First-principles data

formula  symmetry  system  functional  remark  result
ordered Mg0.5Cd0.5SnAs2  I-4  n-type carriers  HSE06 with spin–orbit coupling  -  Seebeck coefficient S at room temperature and doping concentration 1e+18 cm⁻³ -158 μV K⁻¹; Seebeck coefficient S at room temperature and doping concentration 1e+19 cm⁻³ -49 μV K⁻¹
Ti2Pr2O5S2  I4/mmm  n-type carriers  HSE06  -  Seebeck coefficient S at room temperature and doping concentration 1e+18 cm⁻³ -560 μV K⁻¹; Seebeck coefficient S at room temperature and doping concentration 1e+19 cm⁻³ -362 μV K⁻¹; Seebeck coefficient S at room temperature and doping concentration 1e+20 cm⁻³ -171 μV K⁻¹; Seebeck coefficient S at room temperature and doping concentration 1e+21 cm⁻³ -30 μV K⁻¹
CsAu2F7  C2/c  electrons  r²SCAN with spin–orbit coupling  -  Seebeck coefficient S at room temperature and doping concentration 1e+18 cm⁻³ -739 μV K⁻¹; Seebeck coefficient S at room temperature and doping concentration 1e+19 cm⁻³ -540 μV K⁻¹; Seebeck coefficient S at room temperature and doping concentration 1e+20 cm⁻³ -341 μV K⁻¹; Seebeck coefficient S at room temperature and doping concentration 1e+21 cm⁻³ -136 μV K⁻¹
lead(IV) sulfide (PbS2)  I4/mcm  n-type carriers  r²SCAN with spin–orbit coupling  The undoped crystal's own electrons and holes change the coefficient by 10 μV/K or more up to 10¹⁹ per cm³ at 300 K, up to 10¹⁹ at 600 K and up to 10²⁰ at 900 K, and the second set's often at heavier doping and lower temperature too. Those values hang on the gap, and on giving electrons and holes the same relaxation time. r2SCAN usually makes a gap too narrow. HSE06 gives these bands a gap of 0.25 eV  Seebeck coefficient S at room temperature and doping concentration 1e+18 cm⁻³ -108 μV K⁻¹; Seebeck coefficient S at room temperature and doping concentration 1e+19 cm⁻³ -190 μV K⁻¹; Seebeck coefficient S at room temperature and doping concentration 1e+20 cm⁻³ -68 μV K⁻¹
SnBi2CaO6  R3  n-type carriers  r²SCAN with spin–orbit coupling  -  Seebeck coefficient S at room temperature and doping concentration 1e+18 cm⁻³ -608 μV K⁻¹; Seebeck coefficient S at room temperature and doping concentration 1e+19 cm⁻³ -410 μV K⁻¹; Seebeck coefficient S at room temperature and doping concentration 1e+20 cm⁻³ -218 μV K⁻¹; Seebeck coefficient S at room temperature and doping concentration 1e+21 cm⁻³ -66 μV K⁻¹
tetragonal LaVO4  I41/amd  electrons  HSE06 with spin–orbit coupling  -  Seebeck coefficient S at room temperature and doping concentration 1e+18 cm⁻³ -509 μV K⁻¹; Seebeck coefficient S at room temperature and doping concentration 1e+19 cm⁻³ -313 μV K⁻¹; Seebeck coefficient S at room temperature and doping concentration 1e+20 cm⁻³ -136 μV K⁻¹; Seebeck coefficient S at room temperature and doping concentration 1e+21 cm⁻³ -36 μV K⁻¹
PdGeS  Pca2_1  mobile holes (h⁺)  HSE06 with spin–orbit coupling  -  Seebeck coefficient S at room temperature and doping concentration 1e+18 cm⁻³ 502 μV K⁻¹; Seebeck coefficient S at room temperature and doping concentration 1e+19 cm⁻³ 305 μV K⁻¹; Seebeck coefficient S at room temperature and doping concentration 1e+20 cm⁻³ 127 μV K⁻¹; Seebeck coefficient S at room temperature and doping concentration 1e+21 cm⁻³ 61 μV K⁻¹
Cu2ZnSiSeS3  Cm  holes  HSE06 with spin–orbit coupling  -  Seebeck coefficient S at room temperature and doping concentration 1e+18 cm⁻³ 513 μV K⁻¹; Seebeck coefficient S at room temperature and doping concentration 1e+19 cm⁻³ 320 μV K⁻¹; Seebeck coefficient S at room temperature and doping concentration 1e+20 cm⁻³ 165 μV K⁻¹; Seebeck coefficient S at room temperature and doping concentration 1e+21 cm⁻³ 89 μV K⁻¹
Sr3Ga3SbSi2O14  P321  electrons  HSE06 with spin–orbit coupling  -  Seebeck coefficient S at room temperature and doping concentration 1e+18 cm⁻³ -386 μV K⁻¹; Seebeck coefficient S at room temperature and doping concentration 1e+19 cm⁻³ -197 μV K⁻¹; Seebeck coefficient S at room temperature and doping concentration 1e+20 cm⁻³ -61 μV K⁻¹
strontium amide (Sr(NH2)2)  I4_1/amd  mobile holes (h⁺)  r²SCAN with spin–orbit coupling  -  Seebeck coefficient S at room temperature and doping concentration 1e+18 cm⁻³ 718 μV K⁻¹; Seebeck coefficient S at room temperature and doping concentration 1e+19 cm⁻³ 520 μV K⁻¹; Seebeck coefficient S at room temperature and doping concentration 1e+20 cm⁻³ 325 μV K⁻¹; Seebeck coefficient S at room temperature and doping concentration 1e+21 cm⁻³ 149 μV K⁻¹
tetragonal CsPb2Cl5  I4/mcm  holes  HSE06 with spin–orbit coupling  -  Seebeck coefficient S at room temperature and doping concentration 1e+18 cm⁻³ 747 μV K⁻¹; Seebeck coefficient S at room temperature and doping concentration 1e+19 cm⁻³ 548 μV K⁻¹; Seebeck coefficient S at room temperature and doping concentration 1e+20 cm⁻³ 351 μV K⁻¹; Seebeck coefficient S at room temperature and doping concentration 1e+21 cm⁻³ 159 μV K⁻¹
dysprosium oxyfluoride (DyOF)  R-3m  n-type carriers  HSE06  -  Seebeck coefficient S at room temperature and doping concentration 1e+18 cm⁻³ -658 μV K⁻¹; Seebeck coefficient S at room temperature and doping concentration 1e+19 cm⁻³ -460 μV K⁻¹; Seebeck coefficient S at room temperature and doping concentration 1e+20 cm⁻³ -262 μV K⁻¹; Seebeck coefficient S at room temperature and doping concentration 1e+21 cm⁻³ -76 μV K⁻¹
K2PtI6O18  R-3  mobile holes (h⁺)  HSE06 with spin–orbit coupling  The holes are so heavy that they may hop rather than move in bands, which the calculation assumes  Seebeck coefficient S at room temperature and doping concentration 1e+18 cm⁻³ 704 μV K⁻¹; Seebeck coefficient S at room temperature and doping concentration 1e+19 cm⁻³ 506 μV K⁻¹; Seebeck coefficient S at room temperature and doping concentration 1e+20 cm⁻³ 310 μV K⁻¹; Seebeck coefficient S at room temperature and doping concentration 1e+21 cm⁻³ 122 μV K⁻¹
LiSr2SiO4F  P21/m  holes  HSE06 with spin–orbit coupling  -  Seebeck coefficient S at room temperature and doping concentration 1e+18 cm⁻³ 668 μV K⁻¹; Seebeck coefficient S at room temperature and doping concentration 1e+19 cm⁻³ 470 μV K⁻¹; Seebeck coefficient S at room temperature and doping concentration 1e+20 cm⁻³ 273 μV K⁻¹; Seebeck coefficient S at room temperature and doping concentration 1e+21 cm⁻³ 98 μV K⁻¹
SnHfSi2O7  C2  mobile holes (h⁺)  HSE06 with spin–orbit coupling  -  Seebeck coefficient S at room temperature and doping concentration 1e+18 cm⁻³ 658 μV K⁻¹; Seebeck coefficient S at room temperature and doping concentration 1e+19 cm⁻³ 461 μV K⁻¹; Seebeck coefficient S at room temperature and doping concentration 1e+20 cm⁻³ 269 μV K⁻¹; Seebeck coefficient S at room temperature and doping concentration 1e+21 cm⁻³ 109 μV K⁻¹
Au2BaSe2  I4_1/amd  mobile holes (h⁺)  r²SCAN with spin–orbit coupling  -  Seebeck coefficient S at room temperature and doping concentration 1e+18 cm⁻³ 560 μV K⁻¹; Seebeck coefficient S at room temperature and doping concentration 1e+19 cm⁻³ 363 μV K⁻¹; Seebeck coefficient S at room temperature and doping concentration 1e+20 cm⁻³ 180 μV K⁻¹; Seebeck coefficient S at room temperature and doping concentration 1e+21 cm⁻³ 50 μV K⁻¹